Simulation summary

Formula	Space group	Theory	Result
double perovskite Ba2YReO6	-	r²SCAN	average Bader volume of Ba 22.7 Å3; average Bader volume of Y 11.8 Å3; average Bader volume of Re 10.0 Å3; average Bader volume of O 13.4 Å3
trigonal Na2PdC2	P-3m1, No. 164	r²SCAN	average Bader volume of Na 9.9 Å3; average Bader volume of Pd 32.7 Å3; average Bader volume of C 18.5 Å3